With optB88-vdW, we obtain for the (10-10) surface of Zr3CuAl3Si2 [P-62m] (11.6 Å film) an E<sub>vac</sub> − E<sub>F</sub> of 3.37 eV.
With DFT (r2SCAN), we obtain for the (100) surface of HfMn<sub>4</sub>As<sub>2</sub> [P4<sub>2</sub>/mnm, No. 136] (10.4 Å film) (remark: doubtful) an E<sub>vac</sub> − E<sub>F</sub> of 4.51 eV.
Calculations on the (010) surface of ZrSb [Cmcm] (15.6 Å film) with hybrid DFT (HSE06) yield an E<sub>vac</sub> − E<sub>F</sub> of 4.60 eV.
With vdW-DF3-opt2, we obtain for a (101) film of Ti2Ni (about 14 Å thick ({310} on the underlying cubic axes)) an E<sub>vac</sub> − E<sub>F</sub> of 3.44 eV.